DFT results

PbCd2SeTe2 (space group Cm), (010) surface, 6.8 Å film by r²SCAN => EA 3.70 eV